Simulation summary

S in the symmetric tilt Σ3(111)/[1-10] GB of fcc Rh, most energetically favourable interstice, solute density of one atom per 0.75 nm² by r2SCAN (remark: this method missed its lab check) -> energy of the segregated solute minus that of the solute on a substitutional site in bulk Rh 0.85 eV